First-principles data

Task: estimate the RPBE result for Mo3NbSe8 (#25).
Answer: density of states within about 0.4 eV of the Fermi level 0.275 states/eV per atom

Task: estimate the PET-MAD-S 1.6+D3(BJ) (machine-learned potential) result for CuAu-ordered GaInP2.
Answer: elastic Debye temperature 346.2 K